Simulation summary

Boltzmann equation in r2SCAN run on orthorhombic BiLa3O7 in Cmcm finished: coherence fraction κC/(κP + κC) at 300 K from r2SCAN BTE calculations = 15.00 %, r2SCAN Boltzmann-transport lattice thermal conductivity anisotropy (highest/lowest direction) at 300 K = 1.69, smallest principal value of the lattice thermal conductivity tensor at 300 K calculated with the r²SCAN functional = 2.40 W m-1 K-1, mean relative phonon linewidth at 300 K (BTE, r2SCAN) = 4.50 %, directionally averaged lattice thermal conductivity κL at 300 K from the r2SCAN phonon BTE = 3.19 W m-1 K-1
r2SCAN meta-GGA run on orthorhombic GeSeS in I2_12_12_1 finished: formation energy = -0.34 eV/atom
r2SCAN+rVV10 run on triclinic GaSO3Cl2F in P-1 finished: V/N = 18.7 Å³ per atom
r2SCAN meta-GGA run on orthorhombic Re4Mo3Al4NaO27 in Pmc2_1 finished: bulk modulus B0 = 112 GPa
r2SCAN meta-GGA run on HoTm6S8 in Fm-3m finished: percentage of the positive CTE contribution offset by negative-Grüneisen modes at 300 K (r2SCAN) = 0.00 %, mean linear thermal expansion coefficient at 300 K within the full quasi-harmonic approximation (r2SCAN) = 10.7 10⁻⁶/K, classical-limit thermal pressure coefficient (r2SCAN) = 3.02 MPa/K
r2SCAN+rVV10 run on YRu3B2 in P6/mmm, (11-21) surface finished: vacuum work function = 4.16 eV
r2SCAN meta-GGA run on tetragonal Al2Pd2Sr(1 0 3) slab in P4/nmm finished: γ_surf = 0.99 J/m^2
DFT (PBEsol) run on tetragonal NbZrC in P4/nmm finished: formation energy = -0.58 eV/atom
DFT (PBEsol) run on Sn2AsSe in R-3m finished: magnetization M = 0.00 μB per atom
r2SCAN+rVV10 run on trigonal Ga2NiS4 in P-3m1 finished: interlayer sliding barrier = 1.50 meV/Å², interlayer sliding barrier (at the harder gap if there are two) = 1.50 meV/Å²
HSE06 with spin-orbit coupling where it matters, at 300 K run on monoclinic ZrHfSe2S4 in Pm, carriers: electrons finished: n-type DOS effective mass md* at the HSE06 level = 1.48 m_0
r2SCAN+rVV10 run on rhombohedral GaBeAsTe in R3m finished: V/N = 22.5 Å³ per atom
r2SCAN meta-GGA run on orthorhombic Au3Ag2Rb(0 1 0) slab in Cmmm finished: vacuum work function = 2.83 eV
r2SCAN+rVV10 run on monoclinic BiS2 in C2/m finished: density = 6.29 g/cc, decomposition energy (negative if stable) = 11 meV per atom, atomisation energy per atom = 3.27 eV/atom
r2SCAN meta-GGA run on monoclinic Th3YC2As2 in C2 finished: formation energy = -0.91 eV/atom
r2SCAN meta-GGA run on TaW3N in P4/nmm, (001) surface finished: γ_surf = 1.54 J/m^2
Meep, on r2SCAN+U with the gap of HSE06 run on trigonal V3Nb6O11 in P-3m1 finished: polarization extinction ratio (PER) of the wire grid at 365 nm = 28.2 dB, wire-grid polarizer transmittance at 365 nm = 66 %
PBE0 run on trigonal Nb2CaO6 in P-3 finished: computed energy band gap = 6.26 eV
r2SCAN, quasi-harmonic to first order run on monoclinic ThYB5 in P2_1/c finished: r2SCAN-calculated average linear thermal expansivity at T = 300 K = 5.8 10⁻⁶/K, mean αL (r²SCAN, 300–1000 K) = 7.6 10⁻⁶/K, Grüneisen γ (300 K, r²SCAN) = 1.12, r2SCAN thermal pressure coefficient at 300 K = 2.37 MPa/K
Slack's formula on r2SCAN's elastic constants run on VOF3 in I41/a finished: Slack-model lattice thermal conductivity κL at 300 K = 0.8 W m-1 K-1
r2SCAN meta-GGA run on orthorhombic Zr8Pb3Ca5O24 in Pmc2_1 finished: V/N = 13.4 Å³ per atom
r2SCAN meta-GGA run on cubic MgCa3O in Pm-3m finished: V/N = 24.4 Å³ per atom
DFT (PBEsol) run on monoclinic V3B8(1 1 -2) slab in C2/m finished: vacuum work function = 4.91 eV
HSE06 hybrid DFT run on tetragonal SnGa2MnN4 in I-42m finished: largest atomic magnetic moment = 3.99 Bohr magnetons, μ0M = 0.00 T, magnetic energy difference ΔE = E_other − EFM (lowest-energy other order) = -10 meV per magnetic atom